Simulation summary

* N substituting for O, with extra H, close to the interface of amorphous Al<sub>2</sub>O<sub>3</sub> with bixbyite-type In<sub>2</sub>O<sub>3</sub>(001), in the bixbyite In<sub>2</sub>O<sub>3</sub> region, d = 7.2 Å from interface 1: HSE06 (remark: one site in one model; the passivant doesn't stay bonded at the defect; this method missed its lab check) transition level above valence band of bixbyite In2O3 (+3/0) 1.22 eV